First-principles data

Formula; System; Functional; Remark; q(E_F = E_VBM), a-InGa3Zn2O8 [e]; Equilibrium defect charge in the n-type limit, E_F = E_C of amorphous InGa3Zn2O8 [e]
substitutional W on an Ga site with added H near the amorphous Al2O3/amorphous InGa3Zn2O8 interface; 6.3 Å from interface 1 on the amorphous InGa3Zn2O8 side; HSE; "one site in one model; shallow levels aren't counted; includes a wider rearrangement of the stack"; 4; 3
N on O's site with added H near the interface of amorphous HfO2 on amorphous InGa3Zn2O8; 6.4 Å into the amorphous InGa3Zn2O8 from interface 1; r²SCAN; "one site in one model; shallow levels aren't counted; the passivant doesn't stay bonded at the defect; includes a wider rearrangement of the stack; its depth differs with its charge"; 2; 0.00